Computed values

We ran transition-state theory on optB88-vdW//r2SCAN+rVV10 on tetrakis(dimethylamido)hafnium adsorbed on a full inhibitor layer of bis(dimethylamino)dimethylsilane (bound by SiMe2(NMe2)2 + H* → SiC4H12N* + C2H7N; 2.1 per nm²) on amorphous SiO2 with 4.1×10¹⁴ OH/cm² (1.45 nm² cell) (remark: not checked against measurements; one patch of a glass that a learned potential made; the slab has a lower form; with estimated vibrations) and found that its log10 of the rate constant for non-dissociative desorption in s⁻¹ at 150 °C is 8.6, its log10 of the rate constant for non-dissociative desorption in s⁻¹ at 250 °C is 10.6 and its log10 of the rate constant for non-dissociative desorption in s⁻¹ at 350 °C is 12.0.
We ran binary-encounter-Bethe (BEB) theory on Hartree-Fock orbitals with an ωB97M-V threshold on gaseous IrBr4 (name: iridium tetrabromide) (remark: not checked against measurements; its ionization threshold is unsure; Hartree-Fock's electronic state may differ from DFT's; a ground state's spin is unsure) and found that its electron-impact ionization rate constant (Maxwellian EEDF, T_e = 2 eV) is 4.6e-16 m³/s, its electron-impact ionization rate constant (Maxwellian EEDF, T_e = 3 eV) is 4.1e-15 m³/s, its electron-impact ionization rate constant (Maxwellian EEDF, T_e = 5 eV) is 2.8e-14 m³/s and its electron-impact ionization rate constant (Maxwellian EEDF, T_e = 10 eV) is 1.4e-13 m³/s.
When S at the Σ11 (113)[1-10] symmetric tilt grain boundary in fcc Ir (substituting on the most compressed Ir site, one solute atom per 0.86 nm²) is calculated with r2SCAN (remark: this method missed its lab check), the dopant or impurity segregation energy, bulk Ir substitutional site as zero (negative if trapped) is -0.01 eV.
We ran RPBE//r2SCAN+rVV10 on the reaction HCl(g) → HCl(surface, split or whole) on AlN(10-10), with one NH2 on each top Al and one H on each top N, after adsorbing 8.6 HCl per nm² (0.93 nm² cell) (remark: not checked against measurements) and found that its mean energy change of the reaction on going from zero to this coverage is -1.08 eV and its average reaction energy from 6.5 per nm² to this coverage is -1.28 eV.
We ran rev-vdW-DF2 on the reaction AlBrI2* → AlI2* + Br* on Al-terminated Al3Ti(110) and found that its length of the breaking Al-Br bond in the transition state is 3.08 Å, its magnitude of the TS imaginary frequency with the slab atoms held fixed is 45 cm^-1, its Bader charge on the adsorbate in the transition state (net) is -1.35 e and its zero-point vibrational energy correction to the forward reaction barrier is -0.01 eV.
When the C11b WSi2(110) / 4 atomic planes of rock-salt TiN(001) / C11b WSi2(110) junction (listed from the bottom up, matched at 6:12:6 surface cells, strained by up to 2.3%, each crystal's close-packed rows turned from the last one's by 3° then 3°) is calculated with r2SCAN (remark: an idealized interface), the interlayer separation d (TiN/upper WSi2) is 2.55 Å, the shortest N-Si distance across the top TiN/WSi2 interface is 1.98 Å, the shortest N-W distance across the top TiN/WSi2 interface is 2.31 Å, the shortest Ti-Si distance across the top TiN/WSi2 interface is 2.58 Å and the shortest Ti-W distance across the top TiN/WSi2 interface is 2.68 Å.
We ran ωB97M-V/SMD//B3LYP-D4 on the reaction of aqueous HF with Ga(OH)2(H2O)-OSn(OH)3 (a model cluster for oxides of In, Ga, Zn or Sn, including IGZO and ITO) that breaks the Ga-O bond (3 further explicit waters, etchant at 1 mol/L, a path on which the metal first binds the new group) (remark: this method missed its lab check; the change with temperature is unreliable; the metal has fewer neighbors than in many solids, so may react far more easily than its film; the metal may hold too few waters; ωB97M-V's barriers on metals are below measured ones; forms with a further bridge, which can be much lower, were left out) and found that its Gibbs energy of activation at 80 °C taken as the largest increase from the reactants or any preceding minimum is 50.0 kJ/mol and its log10 of the Eyring rate constant per bond (s⁻¹) at 80 °C and 1 M etchant is 5.5.
When a Zn atom (neighbours O at 1.94, 1.99, 2.04 and 2.35 Å; nearest metal Ga at 2.96 Å; 6.34 Å from the defect) at an O vacancy holding one H (charge 0; as H on metal; the missing O was bonded to 1 In, 2 Ga and 1 Zn; nearest metals Ga at 1.8 Å, In at 2.5 Å, Ga at 2.6 Å, Zn at 2.6 Å and Zn at 3.3 Å) in low-density amorphous structure of InGaZnO4 at 5.53 grams per cubic centimetre is calculated with HSE06 on r2SCAN geometries (remark: not checked against measurements; a learned potential made the glass; it may ionize in a larger cell; the isotropic part lacks core polarization; this form is never the stable one in HSE06), the isotropic ⁶⁷Zn hyperfine coupling constant is 13.7 MHz, the smallest-magnitude ⁶⁷Zn A-tensor principal component is 13.5 MHz, the intermediate-magnitude principal value of the ⁶⁷Zn hyperfine tensor is 13.6 MHz and the principal ⁶⁷Zn hyperfine coupling constant of largest magnitude is 14.1 MHz.
When polar o-Hf0.5Zr0.5O2 co-doped on the cation sublattice with Al (6.25%) and Ta (6.25%) (stress-free, one quasi-random Hf14Zr14Al2Ta2O64 cell, uniform polarization reversal with oxygen crossing the cation planes, through Pbcm) is calculated with HSE06 on r2SCAN+rVV10 geometries, the theoretical band gap (at the transition state) is 5.19 eV.
When a C atom (in CH3O2; bonded to 2 H and 2 O) of reacted HCOOH (turned into CH3O2 (with H from the slab, on Si)) on H-terminated Si0.5Ge0.5(100)-(2×1) (one H per dimer atom) (coverage 0.82 per nm²) is calculated with r2SCAN ΔSCF on r2SCAN+rVV10 geometries (remark: not checked against measurements; one random arrangement of the alloy; other products may be lower), the shift in carbon 1s binding energy from that of carbon bonded to H and 2 O in HCOOH vapour is -3.22 eV, the initial-state part of the C 1s shift (relative to C bonded to H and 2 O in gaseous HCOOH) is -0.81 eV and the final-state (screening) part of the C 1s shift (relative to C bonded to H and 2 O in gaseous HCOOH) is -2.41 eV.
We ran r2SCAN on r2SCAN+rVV10 geometries on a surface Ni atom (bonded to 4 Si, and to I of the adsorbate; level with the adsorbate-free surface's top heavy atom; one of 4 alike) beside reacted SiI4 (split into I2Si (on Ni and Si) and 2 × I (on Ni and Si)) on clean NiSi(010) surface (indexed in Pnma with b as the shortest axis) (coverage 0.89 per nm²) (remark: the thin slab distorts; the surface is metastable, as it has a lower form; other products may be lower) and found that its ground-state partial charge on Ni from Bader analysis is -0.40 e, its final-state Bader charge of Ni, including the core-hole charge is -0.01 e and its highest minus lowest initial-state Ni 2p3/2 core-level shift (CLS) among like atoms is 0.27 eV.
We ran LAK on r2SCAN geometries on an O atom (bonded to 3 In at 2.11 to 2.19 Å) in amorphous In2O3 (defect-free, quenched sample 2) (remark: such values missed their lab check; a learned potential made the glass) and found that its ¹⁷O QCC (C_Q) is 3.78 MHz.